Simulation summary

When Al2GaP2As (I-4m2) ((001) plane strained biaxially by +3%) is calculated with r2SCAN meta-GGA, the E_strain is 15.14 meV per atom and the average in-plane stress (σ_xx + σ_yy)/2 (tensile > 0) is 3.738 GPa. When Si3C (P-3m1) (uniaxial strain ε = +3% along [11-20]) is calculated with CHGNet 0.3.0 (machine-learned potential) (remark: doubtful: it relaxed to a cell whose proportions differ from the given one's by over 8%), the E_strain is 4.520 meV per atom and the uniaxial stress (tension positive) is 3.871 GPa. When hexagonal CdTe ((11-20) plane strained biaxially by +2%) is calculated with PBEsol+D3(BJ), the E_strain is 5.137 meV per atom and the average in-plane stress (σ_xx + σ_yy)/2 (tensile > 0) is 1.250 GPa. When ZnNaAsO4 (I-4) (uniaxial strain ε = +2% along [100]) is calculated with DFT (PBEsol), the E_strain is 0.633 meV per atom and the uniaxial stress (tension positive) is 0.715 GPa. We ran r2SCAN meta-GGA on Al2SiS (I-42d) (+2% uniaxial strain along [100], other dimensions held) and found that its E_strain is 2.711 meV per atom and its uniaxial stress (tension positive) is 2.048 GPa. When Al3ScN4 (Pm) ((100) plane strained biaxially by +2%) is calculated with r2SCAN meta-GGA, the E_strain is 9.160 meV per atom and the average in-plane stress (σ_xx + σ_yy)/2 (tensile > 0) is 6.396 GPa. We ran Hartree-Fock on NbTaSnO6 (Cm) ((001) plane strained biaxially by +0.5%) (remark: doubtful: it relaxed to a cell whose proportions differ from the given one's by over 8%) and found that its E_strain is 0.541 meV per atom and its average in-plane stress (σ_xx + σ_yy)/2 (tensile > 0) is 1.028 GPa. When SnGeSTe (Pm) ((100) biaxial strain, ε_∥ = +1%, ε_⊥ = 0) is calculated with rev-vdW-DF2, the E_strain is 1.528 meV per atom and the average in-plane stress (σ_xx + σ_yy)/2 (tensile > 0) is 0.808 GPa.